Simulation summary

tetragonal La2ThO4Te (space group P4/mmm), temperature: 300
functional: Boltzmann equation in r2SCAN
average lattice thermal conductivity at 300 K from the Boltzmann transport equation with r2SCAN: 6.69 W m⁻¹ K⁻¹
wave-like tunneling fraction of the lattice thermal conductivity at 300 K from the Boltzmann transport equation with r2SCAN: 2 %

YSnP2 (space group P4/mmm)
functional: r²SCAN
E_form: -0.85 eV/atom

trigonal Li2CuZn3 (space group P-3m1)
functional: GGA-PBEsol
average linear CTE at 300 K from full quasi-harmonic PBEsol calculations: 32.2 10⁻⁶/K
magnitude ratio of negative to positive mode contributions to the CTE at 300 K (PBEsol): 0.0 %

cubic Tl4Al3Ge3O12Br (space group P-43n), temperature: 300
functional: r²SCAN
maximum directional lattice thermal conductivity at 300 K from the Boltzmann transport equation with r2SCAN: 0.83 W m⁻¹ K⁻¹
r2SCAN-BTE orientationally averaged lattice thermal conductivity at 300 K in the isotopically pure limit: 0.83 W m⁻¹ K⁻¹
four-phonon contribution to the total scattering rate of heat-carrying phonons at 300 K (BTE, r2SCAN): 13 %
phonon mean free path at which the normalized cumulative κL reaches 0.5 (BTE with r2SCAN, T = 300 K): 1.8 nm

Ag2InS2I (space group I-4m2)
functional: r2SCAN+rVV10, an upper bound
polarisation reversal barrier: 0.0 meV per atom

B3 beryllium sulphide
functional: HSE
E_form: -1.20 eV/atom
measured: formation enthalpy -56 kcal/mol (zincblende, 298.15 K, solution calorimetry)

RbCu3S2 (space group P-3m1)
functional: r2SCAN+rVV10
principal component of the electric field gradient at the copper nucleus: -8.48 10²¹ V/m²
copper quadrupole asymmetry parameter: 0.02
nuclear quadrupole resonance (NQR) frequency of copper-63: 22.55 MHz
CQ(⁶³Cu): 45.09 MHz

tetragonal potassium palladium(II) chloride (space group P4/mmm)
functional: r²SCAN
electron band mass: 1.26 mₑ

cubic scandium orthovanadate (space group P-43m)
functional: r2SCAN, of the electrons alone, at long wavelengths
refractive index (RI): 2.113
double refraction: 0.000

Al(OH)3 (space group P212121)
functional: at 0 K, r2SCAN
max. clamped EO coefficient rij: 0.31 pm/V
max. n³r^S: 1.4 pm/V
best-direction ratio of clamped n³r to the dielectric constant along the field: 0.22 pm/V

MgTiRhGa (space group F-43m)
functional: r2SCAN+rVV10
min ω_opt(Γ): 171 1/cm
highest zone-centre vibrational frequency including the LO shift: 346 1/cm

Na2TiO3 (space group C2/c)
functional: r2SCAN+rVV10
D_calc: 3.01 g/cc
energy relative to the most stable decomposition products: 80 meV per atom
atomisation energy per atom: 5.24 eV/atom
measured: Na2TiO3 (phase not stated): density 3.19 g/cm³